Simulation summary

Formula	Space group	Theory	Remark	Enthalpy of mixing ΔH_mix from the Fm-3m end members BaO and SrO [meV atom⁻¹]
BaSrO2	#123	AM05	doubtful: it includes the strain energy of another functional's geometry	42.16
BaSr3O4	#221	SCAN	doubtful: it includes the strain energy of another functional's geometry	49.58